We ran HSE06 on Mg on Si's site next to Ti on Si's site in β-Si3N4 (P63/m) (net spin 0 μB at charge -2 and 1 μB at charge -3) (remark: the pair isn't bound at some charges; such values missed their lab check) and found that its Franck–Condon relaxation energy in charge state -2 after a vertical transition from charge state -3 is 0.75 eV, its dimensionless Huang–Rhys coupling constant S for the defect relaxing in charge state -2 from its charge -3 geometry is 10, its effective phonon energy at charge -2, -2/-3 configuration coordinate is 63 meV, its Franck–Condon relaxation energy in charge state -3 after a vertical transition from charge state -2 is 0.73 eV, its dimensionless Huang–Rhys coupling constant S for the defect relaxing in charge state -3 from its charge -2 geometry is 10 and its effective phonon energy at charge -3, -2/-3 configuration coordinate is 59 meV.

When the Mg_{Si}-Si_{C} complex in 4H-silicon carbide (P6₃mc, no. 186) (on the quasi-cubic site of C and the quasi-cubic site of Si, net spin 1 μB at charge +3 and 2 μB at charge +2) is calculated with DD-r2SCAN (remark: it has rearranged away from the named sites; one charge is never the lowest (negative U); such values missed their lab check), the Franck–Condon relaxation energy in charge state +3 after a vertical transition from charge state +2 is 0.50 eV and the Franck–Condon relaxation energy in charge state +2 after a vertical transition from charge state +3 is 0.73 eV.

We ran r²SCAN on N on O's site in HfZrO4 (Pc) (on the O site with 2 Hf + 2 Zr neighbours at a mean 2.19 Å, net spin 0 μB at charge +7 and 1 μB at charge +6, in a metastable form at charge +6) (remark: it has rearranged away from the named sites; one charge is never the lowest (negative U); an unsure charge correction; a lower structure may be missing; from an extrapolated curve; such values missed their lab check) and found that its Franck–Condon relaxation energy in charge state +6 after a vertical transition from charge state +7 is 0.85 eV and its dimensionless Huang–Rhys coupling constant S for the defect relaxing in charge state +6 from its charge +7 geometry is 21.

When a vacancy of O next to interstitial H in monoclinic HfO2 (P21/c) (on the O site with 3 Hf neighbours at a mean 2.08 Å, net spin 1 μB at charge +2 and 0 μB at charge +1, in a metastable form at charge +1) is calculated with HSE06 (remark: one charge is never the lowest (negative U); the pair isn't bound at some charges; such values missed their lab check), the Franck–Condon relaxation energy in charge state +2 after a vertical transition from charge state +1 is 1.08 eV, the dimensionless Huang–Rhys coupling constant S for the defect relaxing in charge state +2 from its charge +1 geometry is 36, the effective phonon energy at charge +2, +2/+1 configuration coordinate is 25 meV, the Franck–Condon relaxation energy in charge state +1 after a vertical transition from charge state +2 is 1.00 eV, the dimensionless Huang–Rhys coupling constant S for the defect relaxing in charge state +1 from its charge +2 geometry is 34 and the effective phonon energy at charge +1, +2/+1 configuration coordinate is 23 meV.

When C on O's site next to a vacancy of O in beta-Ga2O3 (C2/m) (on the O site with 3 Ga neighbours at a mean 1.91 Å and the O site with 4 Ga neighbours at a mean 2.01 Å, net spin 0 μB at charge 0 and 1 μB at charge -1) is calculated with HSE06 (remark: one charge is never the lowest (negative U); from an extrapolated curve; such values missed their lab check), the Franck–Condon relaxation energy in charge state -1 after a vertical transition from charge state 0 is 2.88 eV.